[PBEsol] Ta2NbP3 (R32): volume = 15.5 Å³ per atom
[MACE-MPA-0 (machine-learned potential)] MnCoFePt5Pd2Ni2 (Pm): volume = 14.2 Å³ per atom
[r2SCAN] Ba2Sr4MgIn (P4mm): volume = 48.1 Å³ per atom
[PET-OMat-S (machine-learned potential)] ordered Ga₀.₈Al₀.₂As₀.₁P₀.₁Sb₀.₈ (Cm, no. 8): volume = 28.5 Å³ per atom
[MACE-MPA-0 (machine-learned potential)] Sr3InGaSn2 (Imm2): volume = 32.7 Å³ per atom
[LDA] AlAu₄Y₅ (P4/mmm, no. 123): volume = 21.6 Å³ per atom
[PBEsol] Hf2Rh6C (Fm-3m): volume = 13.9 Å³ per atom
[EAM (force field)] Pt2NiCu3 (I41/amd): volume = 12.0 Å³ per atom